DFT results

Sc4Ni8Pt8Zn3Au (Fmm2) | r2SCAN meta-GGA | Zn–neighbour distance averaged over the 16 closest atoms: 2.965 Å